Calculated properties

[DFT-LDA] hexagonal Li3P (space group P63/mmc): calculated energy gap = 0.66 eV
[DFT-LDA] CaYAgSe₃ (calcium yttrium silver selenide) (space group Cmcm): calculated energy gap = 1.25 eV
[HSE] L10 PtV, uniaxial strain ε = +2% along [001]: calculated energy gap = 0.00 eV
[HSE] ordered Si₀.₅Sn₀.₅ (space group Pmma): calculated energy gap = 0.20 eV
[GGA-PBEsol] SrAsH (space group P21/m), +1.6% biaxial strain in the (010) plane, other dimensions held: calculated energy gap = 0.37 eV
[HSE] ZnLaNi₂As₂ (zinc lanthanum nickel arsenide) (space group P3̄m1): calculated energy gap = 0.00 eV
[r²SCAN] Ag2LuGaSe2Te2 (space group C2): calculated energy gap = 1.25 eV
[GW (G₀W₀@HSE06)] HfGeO₄ (space group I4₁/amd): calculated energy gap = 7.07 eV
[M06] Ga2Al3Sb5 (space group I-4m2): calculated energy gap = 1.65 eV
[HLE16] Be3Cd2Zn2S7 (space group R3m), on the lattice of Be3Cd2Zn2Se7: calculated energy gap = 2.79 eV
[PBEsol+DMFT] MgZrIrCo intermetallic (space group F4̄3m): calculated energy gap = 0.00 eV
[DFT-LDA] tetragonal YNbO4 (space group I41/a): calculated energy gap = 3.82 eV; vs experimental value: YNbO4 (C2/c): optical gap 4.3 eV (luminescence excitation spectrum)